crystal; symmetry; method; 2p orbital population per F atom (occupied states); normalized first moment of the occupied F 2p projected density of states about the VBM [eV]
CsKIrF6; P312; r2SCAN; 5.6; -4.40